According to r²SCAN, the platinum chromium hafnium oxide PtCrHfO6 in #102 has a cohesive energy with spin-orbit coupling of 5.66 eV/atom.

According to r²SCAN, F1 Na3 O4 W1 in #62 has a cohesive energy with spin-orbit coupling of 5.01 eV/atom.